First-principles data

monoclinic GeSeTe (P2₁/c) was studied in PET-MAD-S 1.6+D3(BJ) (machine-learned potential), where its highest zone-centre vibration of the computed cell equals 298.6 cm⁻¹.

Within MACE-MPA-0 (machine-learned potential), orthorhombic CaCd₂O₄Sn (Pmm2) is found to have a highest zone-centre vibration of the computed cell of 479.1 cm⁻¹.

orthorhombic OS₂Sr (Aea2) was studied in SevenNet-0 (machine-learned potential), where its highest zone-centre vibration of the computed cell equals 783.5 cm⁻¹.

Within MACE-MPA-0 (machine-learned potential), La2Ru2Ir2As3P (C2) (remark: doubtful: it relaxed to a cell whose proportions differ from the given one's by over 8%) is found to have a highest zone-centre vibration of the computed cell of 336.3 cm⁻¹ and an energy of mixing from LaRuIrAs2 and LaRuIrP2 in the I-4m2 structure of -16.21 meV/atom.

Within MACE-MPA-0 (machine-learned potential), monoclinic La₄Mg₄N₄O₃S (Cm) is found to have a highest zone-centre vibration of the computed cell of 502.1 cm⁻¹.

Within SevenNet-0 (machine-learned potential), orthorhombic CaGeO₄Pb (Fdd2) is found to have a highest zone-centre vibration of the computed cell of 696.3 cm⁻¹.

Within PET-OMAD-S (machine-learned potential), NaCu2CaYS4 (P-42m) is found to have a highest zone-centre vibration of the computed cell of 381.9 cm⁻¹.

Within PET-OMAD-S (machine-learned potential), orthorhombic C₁₆Ca₃Mg₅ (Fmmm) is found to have a highest zone-centre vibration of the computed cell of 1936 cm⁻¹.

Within SevenNet-0 (machine-learned potential), tetragonal BrClO₈Sb₄Yb₂ (I4/mmm) is found to have a highest zone-centre vibration of the computed cell of 498.3 cm⁻¹ and an energy of mixing from YbSb2O4Br and YbSb2O4Cl in the P4/mmm structure of 0.950 meV/atom.

Within PET-MAD-S 1.6 (machine-learned potential), orthorhombic Ag₅Au₃Hf₂ (Amm2) is found to have a highest zone-centre vibration of the computed cell of 162.6 cm⁻¹ and an energy of mixing from HfAu4 and HfAg4 in the I4/mmm structure of -5.272 meV/atom.

Within MACE-MPA-0 (machine-learned potential), monoclinic Bi₄CdCuS₈ (C2/m) is found to have a highest zone-centre vibration of the computed cell of 298.5 cm⁻¹.

Within SevenNet-0 (machine-learned potential), cubic InSnTa₆ (Pm3̄) is found to have a highest zone-centre vibration of the computed cell of 150.6 cm⁻¹.

orthorhombic AsCaMg₂P (Cmmm) was studied in MACE-MPA-0 (machine-learned potential), where its highest zone-centre vibration of the computed cell equals 344.0 cm⁻¹.

Within DFT (PBEsol), triclinic MoO₆W (P1) is found to have a highest zone-centre vibration of the computed cell of 1036 cm⁻¹ and an energy of mixing from MoO3 and WO3 in the Cc structure of 7.500 meV/atom.

monoclinic AgAlO₈S₂ (C2/m) was studied in DFT (PBEsol), where its highest zone-centre vibration of the computed cell equals 1222 cm⁻¹.

Within MACE-MPA-0 (machine-learned potential), Ag6NbSbSe6Te2 (R3m) is found to have a highest zone-centre vibration of the computed cell of 264.3 cm⁻¹ and an energy of mixing from Ag3NbSe3Te and Ag3SbSe3Te in the R3m structure of 0.364 meV/atom.

Within DFT (PBEsol), tetragonal BaS₂Zn (P4₂/m) is found to have a highest zone-centre vibration of the computed cell of 315.8 cm⁻¹.

A 2D sheet of F₄O₄UW was studied in DFT (PBEsol), where its highest zone-centre vibration of the computed cell equals 1029 cm⁻¹.

Within SevenNet-0 (machine-learned potential), MgMn2Zn3Se6 (P-62m) is found to have a highest zone-centre vibration of the computed cell of 262.8 cm⁻¹.

trigonal BaCa₂MgO₈SiSn (P3) was studied in MACE-MPA-0 (machine-learned potential), where its highest zone-centre vibration of the computed cell equals 867.2 cm⁻¹.

Within MACE-MPA-0 (machine-learned potential), Co2NiPt3Cu8 (C2) is found to have a highest zone-centre vibration of the computed cell of 227.0 cm⁻¹ and an energy of mixing from CoPt2Cu4 and CoNi2Cu4 in the Immm structure of 2.119 meV/atom.

Within MACE-MPA-0 (machine-learned potential), rhombohedral Ba₄HfO₁₂Sn₃ (R3̄m) is found to have a highest zone-centre vibration of the computed cell of 762.2 cm⁻¹.

Within PET-OMat-S+D3(BJ) (machine-learned potential), monoclinic CdHg₆S₅SeTe (Cm) is found to have a highest zone-centre vibration of the computed cell of 273.1 cm⁻¹ and an energy of mixing from CdHg6SeTe6 and CdHg6SeS6 in the Imm2 structure of 4.099 meV/atom.

SrPbZnReO6 (I-4) was studied in SevenNet-l3i5 (machine-learned potential), where its highest zone-centre vibration of the computed cell equals 753.1 cm⁻¹ and its energy of mixing from Sr2ZnReO6 and Pb2ZnReO6 in the I4/m structure equals 3.614 meV/atom.